Computed values

Within optB88-vdW//rev-vdW-DF2, SiH2Cl2(ads) → SiHCl2(ads) + H(ads) on Mo3Si(110) (Si termination, F precoverage 14.8 nm⁻²) (A = 1.35 nm²) (remark: the same calculation in rev-vdW-DF2 missed its lab check on clean surfaces' barriers; the layer has a lower arrangement that the search missed; the surface itself rearranges; counts from the reactant's rearranged layer; may include a further rebuilding of the surface) is found to have a transition-state energy relative to the gas-phase reactant of 1.13 eV.
Within transition-state theory on rev-vdW-DF2//r2SCAN+rVV10, the reaction O-H* + O-HfCl3* → (O)2HfCl2* + HCl (later ligand exchange; following O-H* + HfCl4 → O-HfCl3* + HCl; the grafted Hf is bonded to one O and one OH of the surface) on a-HfO2 with 6.7 OH/nm² (surface supercell of 1.19 nm²) (remark: r2SCAN+rVV10 missed its lab check on barriers; a higher saddle may lie on the way; may be largely strain; one patch of a glass that a learned potential made; the products lie above the transition state) is found to have a decadic logarithm of the kinetic constant for passing over the barrier, k in s⁻¹, at 100 °C of 1.8, a decadic logarithm of the kinetic constant for passing over the barrier, k in s⁻¹, at 200 °C of 3.9, a decadic logarithm of the kinetic constant for passing over the barrier, k in s⁻¹, at 300 °C of 5.4 and a decadic logarithm of the kinetic constant for passing over the barrier, k in s⁻¹, at 400 °C of 6.3.
Within HSE06 on r2SCAN+rVV10 geometries, wurtzite Al0.75Sc0.25N with Hf on 2.08% of the cation sites and C on 2.08% of the anion sites (zero pressure, single Al35Sc12HfCN47 SQS realization, lowest switching path found with all atoms free to move independently, 48 f.u.) is found to have a calculated band gap (at the transition state) of 3.80 eV.
Within DFT (r2SCAN), the Pb_Zr defect in baddeleyite (zirconium(IV) oxide) (μ_tot(q = -1) = 1 μB, μ_tot(q = -2) = 0 μB) (remark: one charge is never the lowest (negative U); such values missed their lab check) is found to have a PL band width W(0 K) for electron capture by the -1 state of 0.54 eV.
Within dielectric-dependent range-separated hybrid r2SCAN, Se at the S site of monolayer GeS in its puckered, phosphorene-type phase (free-standing) (remark: the defect holds the carrier little better than the perfect sheet does; one charge is never the lowest in HSE06 (negative U); an unsure charge correction; such values missed their lab check) is found to have a (-1/-2) charge transition level above the VBM of 3.29 eV, a (-1/-2) charge transition level below the CBM of 0.17 eV and a CTL (-1/-2) w.r.t. vacuum of -2.86 eV.
an MFM capacitor at V = 0 (film: Pca21 Hf0.5Zr0.5O2 (001), both electrodes: Cu (111)) (8-cation-layer film, cation-ordered, fcc Cu electrodes strained to the film's lattice, monodomain, sharp interfaces, polarization referenced to the cubic fluorite phase) was studied in PBEsol on r2SCAN+rVV10 geometries (remark: not checked against measurements), where its out-of-plane E-field in the film (negative if depolarizing) equals 4.7 MV/cm.
the gas-phase protolysis WOF4 + CH3CH(CH3)OH → WO(CH3CH(CH3)O)F3 + HF was studied in ωB97X-D3(BJ), where its S(products) − S(reactants) at 298 K and 1 bar equals -26.3 J/(mol K) and its zero-point vibrational energy contribution to the heat of reaction equals -6.2 kJ/mol.
Pr-doped polar orthorhombic HfO2 (Pca2₁) with Pr on 6.25% of cation sites and charge-compensating vacancies on 1.56% of O sites (zero external stress, single Hf30Pr2O63 SQS cell, concerted ferroelectric switching via tetragonal geometry) was studied in r2SCAN+rVV10 (remark: not checked against measurements; the tetragonal structure is distorted), where its polarization switching barrier equals 61.7 meV per formula unit, its ΔE(reversed − initial), same dopant site occupancy equals 39.8 meV per formula unit and its switched charge density along c divided by two (Ps) equals 48.4 μC/cm².
Within HSE06 on r2SCAN geometries, an O atom (bonded to 2 In and 2 Zn; 3.13 Å from the defect) at an O vacancy (charge 0; the missing O was bonded to 4 In; nearest metals In at 1.4 Å, In at 2.0 Å, In at 2.4 Å, In at 2.5 Å and Zn at 3.3 Å) in non-crystalline In-Zn oxide of metal composition In:Zn = 1:1 (remark: such values missed their lab check; a learned potential made the glass) is found to have a NQCC C_Q for ¹⁷O of 2.63 MHz.
Within DD-PBE0 on HSE06 geometries, the Be_B–C_B complex in h-boron nitride (P63/mmc) (at the measured lattice, charge -1, spin 1/2, about Cs symmetry, nucleus: N with 1 C at 1.42 Å and 2 B at 1.44 to 1.48 Å, 1.42 Å from the atom with the most spin) is found to have an a_iso(¹⁴N) of -8.16 MHz, a ¹⁴N anisotropic hyperfine constant b (A∥ = a + 2b) of 0.56 MHz, a CQ(¹⁴N) of 2.32 MHz and a local spin population from Voronoi analysis of 0.014 electrons.
Within HSE06-D3(BJ)//r2SCAN+rVV10, the reaction La* + 3 F* + 2 PEt3(g) → La vacancy + LaF3(PEt3)2(g) at a top La atom (originally bonded to 9 F) on LaF3(0001) slab (cell area 1.33 nm²) (remark: not checked against measurements) is found to have an overall reaction energy, normalised to the number of atoms removed of 4.01 eV.
Within DFT (r2SCAN), Ge migration by the interstitial mechanism in ZrSiO4 (I41/amd) (path: the lowest for long-range travel along one line, charge 0) (remark: a rival form or path lies close; not checked against measurements) is found to have a migration barrier at a hydrostatic volumetric strain of -1.5% of 0.342 eV, a migration barrier at a hydrostatic volumetric strain of +1.5% of 0.307 eV, an Em at -2% biaxial (001) in-plane strain of 0.457 eV, an Em at +2% biaxial (001) in-plane strain of 0.216 eV, a migration energy at -1% strain under uniaxial stress along [100], most favorable orientation of 0.363 eV and a migration energy at +1% strain under uniaxial stress along [100], most favorable orientation of 0.313 eV.
Within LAK with a full core hole on r2SCAN geometries, an O atom (neighbours Ga at 1.77 Å (which has 4 O), Ga at 1.82 Å (3 O); 2.96 Å from the defect) at an O vacancy (charge 0; the missing O was bonded to 3 Ga; nearest metals Ga at 1.5 Å, Ga at 1.5 Å, Ga at 3.4 Å, Ga at 3.7 Å and Ga at 3.7 Å) in non-crystalline In-Ga oxide of metal composition In:Ga = 1:5 (broadening of 1 eV, energy axis shifted so the ZnO peak matches experiment) (remark: such values missed their lab check; a learned potential made the glass; includes a lasting rearrangement of the glass) is found to have a rising-edge energy at 0.25 Mb in the O K-edge absorption spectrum of 531.06 eV, a normalized first moment of the O K-edge XAS spectrum over 528–548 eV of 538.84 eV, a location of the 1st of 5 maxima in the O K-edge absorption cross-section of 532.7 eV, an O K-edge photoabsorption peak location (no. 2 of 5) of 534.7 eV, an O K-edge absorption peak energy (3rd of 5 peaks) of 538.0 eV and an energy position of peak 4 of 5 in the O K-edge X-ray absorption near-edge structure of 541.4 eV.
Within rev-vdW-DF2, the reaction Ru(dmpd)2* → Ru(dmpd)* + dmpd* on Ru(0001) precovered with 7.5 O per nm² (1.59 nm² cell, dmpd: 2,4-dimethylpentadienyl) (remark: this method missed its lab check on clean surfaces' barriers; the barrier may be far too high, as the path may not begin at the reactant's lowest pose; any barrier to entering the layer is left out; DFT didn't follow the whole path; the saddle is mainly another motion than the bond's breaking) is found to have a transition-state energy relative to the gas-phase reactant of -0.29 eV.
Within r2SCAN + transition-state theory with a kT/h prefactor, oxygen vacancy near the a-HfO2/a-SiO2 interface (model 2) (1.2 Å into the amorphous SiO2 from interface 1, total charge 0, reaction: Si-Si + H2 → Si-H + H-Si) (remark: one path at one site in one model; an end point may not be fully relaxed; may include a change elsewhere in the stack; not checked against measurements) is found to have a log₁₀ of the forward reaction rate (s⁻¹) including zero-point energy at 125 °C of -18.9 and a log₁₀ of the forward reaction rate (s⁻¹) including zero-point energy at 400 °C of -5.7.
The Co_Y defect in cubic yttrium sesquioxide (Ia-3) (Y sublattice position coordinated by 6 O atoms, mean separation 2.28 Å, total spin magnetization 4 μB (charge state 0), 3 μB (charge state -1)) was studied in HISS, where its generalized coordinate change ΔQ, charge states 0/-1 equals 1.93 amu^½ Å and its largest atomic displacement between the 0 and -1 charge states equals 0.24 Å.
An In atom (neighbours O at 2.10, 2.16, 2.17, 2.19 and 2.63 Å; H at 1.77 Å; nearest metal Zn at 3.24 Å; 1.77 Å from the defect) at interstitial H (charge -1; as H on metal; nearest metals In at 1.8 Å, Zn at 1.9 Å, In at 2.8 Å, Zn at 2.9 Å and In at 2.9 Å) in non-crystalline In-Zn oxide of metal composition In:Zn = 5:1 was studied in HSE06 ΔSCF on r2SCAN geometries (remark: not checked against measurements; a learned potential made the glass; usually not the lowest form at this charge; without the cell's charged background, about 0.2 eV higher per unit of positive charge), where its In 3d core-level binding energy shift relative to the In average in the defect-free film equals -0.39 eV.
Within PBEsol on HSE06 geometries, the B_Si–P_Si complex in disilicon dinitride oxide (Cmc21) (defect charge +1, electron spin 1/2, point symmetry ~C1) (remark: not fully relaxed) is found to have a sum of B atomic spin populations of -0.01 electrons, a sum of N atomic spin populations of 0.85 electrons, a sum of O atomic spin populations of 0.15 electrons, a sum of P atomic spin populations of 0.00 electrons and a sum of Si atomic spin populations of 0.00 electrons.
The N_O–V_Mg complex in magnesium monoxide (charge -1, spin 1, about C2v symmetry, nucleus: Mg with 5 O at 2.01 to 2.09 Å and 1 N at 2.24 Å, 2.24 Å from the atom with the most spin) was studied in r2SCAN on HSE06 geometries, where its CQ(²⁵Mg) equals 3.97 MHz and its local spin population from Voronoi analysis equals 0.029 electrons.
the aqueous cleavage of the Ge-H bond of GeH(SiH3)2-H (a cluster model of SiGe) by HF with H3O⁺ (3 further explicit waters, etchant at 1 mol/L, its parts already together, direct path with no adduct) was studied in LC-ωPBE-D3(BJ)/SMD//B3LYP-D4 (remark: this method missed its lab check), where its free energy of the pre-reaction complex with respect to the isolated reactants at 25 °C equals 33.0 kJ/mol, its ΔG(separated reactants → TS) at 25 °C for Ge–H rupture accompanied by Ge–F formation and 3 H transfers equals 142.2 kJ/mol and its G_rel of the product complex (25 °C, reference: infinitely separated reactants) equals 25.8 kJ/mol.
Interstitial As in ZnTe (F-43m) (in the growth that favours it most, with chemical potentials relative to the elements of 0 eV for As) was studied in r2SCAN+rVV10 with HSE06 band edges + a polaron self-interaction correction (remark: a lower state may be missing; not checked against measurements), where its energy of formation for net charge 0 with the electron chemical potential at the VBM equals 3.06 eV and its formation energy with the Fermi level at midgap equals 3.06 eV.
Within RPBE//r2SCAN+rVV10, the removal of one surface atom as H2O(g) on α-quartz SiO2(10-10) with 7.6 vicinal silanols per nm², after adsorbing 3.1 HCl per nm² (cell area 1.31 nm²) (remark: not checked against measurements; an upper bound) is found to have a minimum removal energy over the sites sampled, any ligands coming from the surface of 0.61 eV.
trigermanium tetranitride (P63/m) (structure type β-Si3N4, tensile axis ∥ [2-1-10], other σij = 0) was studied in RPBE (remark: not checked against measurements; the crystal gives way abruptly), where its engineering strain corresponding to the ideal tensile strength equals 18.8 %.
Within ωB97M-V//r2SCAN+rVV10, the reaction Sn(CH3CN)2* + 4 F* → Sn vacancy + SnF4(CH3CN)2(g) at a top Sn atom (originally bonded to 6 F) on SnF4(001) slab (cell area 1.65 nm²) (remark: not checked against measurements; a state may be metastable) is found to have a desorption energy (E_des) of the etch product of 4.61 eV.
the complex of GeH3I with AlHI2 formed when GeH4 and AlI3 exchange ligands in the gas phase (S = 0) was studied in ωB97X-D3(BJ), where its distance between the Al and H atoms that become bonded in the reaction equals 1.58 Å and its Al-H Mayer bond order (bond formed by the reaction) equals 0.95.
Within r2SCAN+rVV10 with HSE06 band edges + a polaron self-interaction correction, the Sc_Zn defect in MgZnSe2 (P-4m2) (ordered alloy) (remark: less sure for a partly filled d or f shell; the host's gap may be too narrow; this method missed its lab check) is found to have a (+1/0) charge transition level above the VBM of 2.40 eV and a (+1/0) charge transition level below the CBM of 0.54 eV.
Within DFT (r2SCAN), the Ca_Ga–P_N complex in gallium mononitride (minimum-energy configuration at every charge state) (remark: the pair may not be bound; not checked against measurements) is found to have a lowest diagonal component of the elastic dipole tensor in its principal axes, for charge state -1 and a Fermi level at the valence band edge (positive if it swells the crystal) of 24.6 eV, a second-largest principal value of the elastic dipole tensor Pij at q = -1 with the Fermi level at the valence band edge (positive sign for expansion) of 32.3 eV and a highest principal component of the elastic dipole tensor, P_max (charge state -1, Fermi level at the valence band maximum, positive for expansion of the host) of 32.3 eV.
Within r2SCAN-D4/SMD//B3LYP-D4, the breaking of the W-O bond in a cluster model of WO3, WO2(OH)-OWO2OH, on reaction with H3PO4 in the aqueous phase (no additional explicit waters, 1 M etchant, path with the incoming group binding the metal first) (remark: this method missed its lab check; in ωB97M-V/SMD it lies below a neighboring minimum, so is no barrier from that side; includes the metal's uptake of water; the metal may hold too few waters; forms with a further bridge, which can be much lower, were left out) is found to have a Gibbs free energy of TS3 (W-O bond cleavage) relative to the separated reactants at 25 °C of -3.6 kJ/mol.
Within HSE06 on r2SCAN geometries, an O atom (neighbours Ga at 1.91 Å (which has 4 O), In at 2.13 Å (3 O), In at 2.20 Å (5 O); 2.96 Å from the defect) at an O vacancy holding one H (charge 0; as H on metal; the missing O was bonded to 3 In and 1 Zn; nearest metals Zn at 1.8 Å, In at 2.2 Å, In at 2.4 Å, In at 2.4 Å and Ga at 3.7 Å) in InGaZnO4 in the amorphous phase (remark: a learned potential made the glass; it may ionize in a larger cell; this form is never the stable one in HSE06) is found to have an atomic s spin population ρs in the PAW sphere of 0.006 electrons and a np↑ − np↓ within the atomic PAW sphere of 0.075 electrons.
The reaction W-O + HF → W-F + H-O of one molecule with one W-O bond in WO3 glass (TS structure for a 1.94 Å scissile bond chosen as representative, where the attacked tungsten has 6 O ligands and the leaving oxygen binds 2 W at 121° to the bond) was studied in r2SCAN+rVV10 (remark: a learned potential made the glass; its cells are open ones, with large voids; the attacked bond doesn't fully break), where its magnitude of the imaginary frequency with all other glass atoms fixed equals 470 cm-1, its distance between the attacked W and the leaving O equals 2.13 Å, its W···F separation of the attacked centre and the guest molecule's F equals 2.14 Å, its distance of the transferred hydrogen atom from the molecule's fluorine atom equals 1.20 Å and its distance between the leaving-group oxygen and the transferring hydrogen equals 1.16 Å.
Within RPBE//rev-vdW-DF2, the reaction 2 NiCp(NO)(g) + 3 Al(CH3)3(g) → Ni2Al3(s) + 2 CpH(g) + HCN(g) + 2 CO(g) + 1/2 N2(g) + 6 CH4(g) (remark: this method missed its lab check, putting depositions too far uphill) is found to have an electronic reaction energy ΔEr of -6.05 eV, a reaction Gibbs energy at 200 °C with all gaseous species at partial pressures of 1 bar of -9.52 eV, a reaction Gibbs energy at 300 °C with all gaseous species at partial pressures of 1 bar of -10.21 eV and a reaction Gibbs energy at 400 °C with all gaseous species at partial pressures of 1 bar of -10.87 eV.
Within DFT (PBEsol), the band of the rock of SH2 bonded to Zn (mixed with the wag of SH2 bonded to Zn; 2 modes per cell) at the reacting site after the step S-H* + SiMe3(NMe2) → S-SiMe3* + HNMe2 on sphalerite-type ZnS(110) with a 2:1 mix of molecular and dissociated (SH + H) H2S, totaling one molecule per surface Zn (simulation cell of 1.2 nm²) (remark: the product may have lower forms) is found to have an intensity-weighted band center in the harmonic approximation of 655 cm-1.